{"formula": "Ca2LaAu6", "sg": "P6/mmm", "xc": "DFT-r2SCAN", "interband contribution to ε_2 at 0.5 eV": 71, "interband contribution to ε_2 at 0.75 eV": 24, "interband contribution to ε_2 at 1 eV": 13, "interband contribution to ε_2 at 1.25 eV": 12, "interband contribution to ε_2 at 1.5 eV": 12, "interband contribution to ε_2 at 2 eV": 11}
{"formula": "orthorhombic RhNiCoCr", "sg": "Pmmm", "xc": "DFT-r2SCAN", "interband contribution to ε_2 at 0.5 eV": 60, "interband contribution to ε_2 at 0.75 eV": 45, "interband contribution to ε_2 at 1 eV": 44, "interband contribution to ε_2 at 1.25 eV": 45, "interband contribution to ε_2 at 1.5 eV": 43, "interband contribution to ε_2 at 2 eV": 45}
{"formula": "CaLaAuIn", "sg": "F-43m", "xc": "DFT-r2SCAN", "interband contribution to ε_2 at 3 eV": 4.6, "interband contribution to ε_2 at 5 eV": 4.8}
{"formula": "monoclinic Pd2IrSc8", "sg": "C2/m", "xc": "DFT-r2SCAN", "interband contribution to ε_2 at 3 eV": 9.8, "interband contribution to ε_2 at 5 eV": 8.8}
{"formula": "Sc2HfGaC", "sg": "P4/mmm", "xc": "DFT-r2SCAN", "interband contribution to ε_2 at 3 eV": 24, "interband contribution to ε_2 at 5 eV": 9.4}
{"formula": "YPtSn3", "sg": "Cmmm", "xc": "DFT-r2SCAN", "interband contribution to ε_2 at 0.5 eV": 25, "interband contribution to ε_2 at 0.75 eV": 29, "interband contribution to ε_2 at 1 eV": 26, "interband contribution to ε_2 at 1.25 eV": 27, "interband contribution to ε_2 at 1.5 eV": 29, "interband contribution to ε_2 at 2 eV": 24}
{"formula": "orthorhombic W4Ta3Ti", "sg": "Immm", "xc": "DFT-r2SCAN", "interband contribution to ε_2 at 3 eV": 19, "interband contribution to ε_2 at 5 eV": 19}
{"formula": "Sc4IrZn2Al", "sg": "R-3m", "xc": "DFT-r2SCAN", "interband contribution to ε_2 at 3 eV": 13, "interband contribution to ε_2 at 5 eV": 10}